[LAK on r2SCAN+rVV10 geometries] 2H-WS2:Br (P63/mmc, 6.25% S-site substitution, [Br] = 2.3×10²¹ cm⁻³), bulk layered crystal, periodic array of neutral dopants, at the undoped r2SCAN+rVV10 lattice, no spin-orbit coupling (remark: not checked against measurements): energy of the conduction valley at 0.25 of the way from K to H relative to the band edge (undoped host) = 0.162 eV, change on doping in the energy of the conduction valley at 0.25 of the way from K to H relative to the band edge = 0.251 eV
[LAK on r2SCAN+rVV10 geometries] 2H-WS2 (space group P63/mmc) with N replacing 1.56% of the S atoms (5.7×10²⁰ cm⁻³), bulk layered crystal, periodic array of neutral dopants, at the undoped r2SCAN+rVV10 lattice, no spin-orbit coupling (remark: not checked against measurements): energy of the conduction valley at 0.25 of the way from K to H relative to the band edge (undoped host) = 0.164 eV, change on doping in the energy of the conduction valley at 0.25 of the way from K to H relative to the band edge = -0.064 eV
[TASK on r2SCAN+rVV10 geometries] 2H-WS2:Cl (P63/mmc, 6.25% S-site substitution, [Cl] = 2.3×10²¹ cm⁻³), bulk layered crystal, periodic array of neutral dopants, at the undoped r2SCAN+rVV10 lattice, no spin-orbit coupling (remark: not checked against measurements; its carriers are neither clearly free nor bound): energy of the conduction valley at 0.25 of the way from K to H relative to the band edge (undoped host) = 0.022 eV
[TASK on r2SCAN+rVV10 geometries] 2H-MoSe2 (P63/mmc) with V on 2% of the Mo sites (3.2×10²⁰ cm⁻³), bulk layered crystal, periodic array of neutral dopants, at the undoped r2SCAN+rVV10 lattice, no spin-orbit coupling (remark: not checked against measurements): energy of the conduction valley at 0.25 of the way from K to H relative to the band edge (undoped host) = 0.032 eV, change on doping in the energy of the conduction valley at 0.25 of the way from K to H relative to the band edge = -0.008 eV, depth of the valence valley at K below the valence band edge (undoped host) = 0.330 eV, change on doping in the depth of the valence valley at K below the valence band edge = -0.044 eV